Computed values

formula	system	method	remark	product energy referenced to the separated reactants [eV]
clean silicon (001) surface with a 2×1 reconstruction	reaction H2O(g) → OH* + H* (dissociative adsorption) at the two atoms of one dimer (bare Ge and bare Ge), 2.36 nm² surface cell	rev-vdW-DF2//r²SCAN+rVV10	not checked against measurements	-0.98